| Crystal | System | Functional | Bond length from Hf to the ligand's alcohol O [Å] | Bond length from Hf to the ligand's carboxyl O [Å] | Shortest bond length from Hf to water [Å] | Longest bond length from Hf to water [Å] |
|---|---|---|---|---|---|---|
| [Hf(C<sub>2</sub>H<sub>2</sub>O<sub>3</sub>)(H<sub>2</sub>O)<sub>6</sub>]²⁺ dissolved in water | dodecahedral, singlet, ligand bound by 1 alcohol O and 1 carboxyl O; ligand, in any protonation state: glycolate | B3LYP-D4/C-PCM with no outer waters | 1.999 | 2.150 | 2.239 | 2.327 |